{"compound": "NbNiAl₂", "space_group": "I-4m2", "system": "Zn_Al (site 1 of 2), 1 out of 18", "method": "GGA-PBE", "substitution energy E_sub [eV]": 0.64}
{"compound": "WMo₂ReS₈", "space_group": "Pm", "method": "PBE+D3(BJ)", "cell length a [Å]": 6.258, "b lattice parameter [Å]": 3.134, "lattice parameter c [Å]": 10.90, "theoretical density [g/cc]": 6.633, "mean NN distance [Å]": 2.392, "β (conventional cell) [deg]": 106.6}
{"compound": "α-quartz GeO₂(0001)", "space_group": "P3₂21", "system": "5.7-Å-thick slab", "method": "GGA-PBE", "ionisation energy [eV]": 8.14}
{"compound": "zircon-type LuVO₄(110)", "space_group": "I4₁/amd", "system": "5.0-Å-thick slab", "method": "r2SCAN+rVV10", "ionisation energy [eV]": 7.93}
{"compound": "ordered Hf₀.₅Ti₀.₅Si₀.₅Ge₀.₅(010)", "space_group": "Pm", "system": "16.5-Å-thick slab", "method": "GGA-PBEsol", "mean NN distance [Å]": 2.537, "separation of the film's two opposite outermost atomic planes [Å]": 15.14, "shortest interatomic distance d_min [Å]": 2.440}
{"compound": "normal spinel Mg₂TiO₄", "space_group": "Fd-3m", "system": "Mg_Ti⁰, supercell of 28 atoms", "method": "PW91", "total spin magnetic moment of the cell [μB]": 2, "maximum spin magnetic moment on a single atom [μB]": 0.236}
{"compound": "WGeSi", "space_group": "Amm2", "method": "MACE-MPA-0 (machine-learned potential)", "B0 [GPa]": 231}
{"compound": "Na₃I₂Br(11-20)", "space_group": "P-6m2", "system": "6.5-Å-thick slab", "method": "PBE+D3(BJ)", "electron affinity [eV]": 1.83}
{"compound": "Nb₂W₃C₂N₃", "space_group": "P3m1", "method": "PET-OMat-S (machine-learned potential)", "second-order elastic constant C44 [GPa]": 169.5, "Poisson's ratio νH in the Hill approximation": 0.255}
{"compound": "AlB₃N₂P₂", "space_group": "P2₁/m", "method": "PBE+D3(BJ)", "electron effective mass [m₀]": 0.56}
{"compound": "ZrO₂(100)", "space_group": "P4₂/nmc", "system": "7.2-Å-thick slab", "method": "LDA", "ionisation energy [eV]": 6.20}
{"compound": "Fe₆Co₄NiPd", "space_group": "I4/mmm", "method": "PW91", "remark": "doubtful: it includes the strain energy of another functional's geometry", "formation enthalpy [eV per atom]": -0.04}
{"compound": "SnCd2Se2Te", "space_group": "P-3m1", "system": "(11-20) surface, 4.2 Å film", "method": "GGA-PBEsol", "mean NN distance [Å]": 2.650, "separation of the film's two opposite outermost atomic planes [Å]": 2.900, "shortest interatomic distance d_min [Å]": 2.613}
{"compound": "ordered W₀.₂₅Mo₀.₇₅S₂", "space_group": "P-6m2", "method": "GGA-PBE", "computed largest eigenvalue gap in the neighborhood of the Fermi level [eV]": 0.770, "computed E_LUMO − E_HOMO [eV]": 0.770}
{"compound": "ordered GeTe₀.₇₅Se₀.₂₅", "space_group": "R3m", "method": "optB88-vdW", "B0 [GPa]": 36}
{"compound": "SiC", "space_group": "Imm2", "method": "GGA-PBE", "cell length a [Å]": 2.923, "b lattice parameter [Å]": 3.123, "lattice parameter c [Å]": 14.16}